Computed values

With DFT (r2SCAN), we obtain for Ni2PtAl3 (space group Cmmm) a formation energy of -0.77 eV per atom.
In experiments on CBrN (Pmmn), the formation enthalpy is 33.58 kcal/mol (298 K). Calculations on CBrN (space group No. 160) with MACE-MPA-0+D3(BJ) (machine-learned potential) yield a formation energy of 0.30 eV per atom.
With DFT-PBEsol, we obtain for Ge4SSe3 (space group No. 123) a formation energy of -0.24 eV per atom.
With WC, we obtain for Li2MgGeTe4 (space group No. 82) a formation energy of -0.55 eV per atom.
With SevenNet-l3i5 (machine-learned potential), we obtain for Nb3As2 (space group No. 83) a formation energy of -0.58 eV per atom.
With hybrid DFT (HSE06), we obtain for BaLaTi2S5 (space group No. 123) (remark: doubtful: it includes the strain energy of another functional's geometry) a formation energy of -1.86 eV per atom.
Calculations on Ag2CdSTe (space group No. 156) with DFT-PBEsol yield a formation energy of -0.12 eV per atom.
Calculations on Ta4V6GaSi (space group No. 164) with DFT (r2SCAN) yield a formation energy of -0.28 eV per atom.